First-principles data

Formula	Space group	System	Method	Remark	Result
BaSrLa8Mg2	I4/mmm	-	HSE06	doubtful: it includes the strain energy of another functional's geometry	formation energy referenced to the P4/mmm phases of SrLa4Mg and BaLa4Mg 0.305 meV atom⁻¹
Ga3Al4N7	R-3m	In substituting for Ga (site 1 of 2), 11.1% In	HSE06	-	computed largest gap near E_F 3.924 eV; computed gap between the highest occupied and lowest unoccupied levels 3.924 eV
MgNiSn2	Cmmm	-	MACE-MPA-0 (machine-learned potential)	without LO-TO splitting	maximum zone-center phonon frequency (no LO-TO splitting) 251 cm-1
CdN6	C2	-	PBEsol	-	mean atomic volume 14.5 Å³ per atom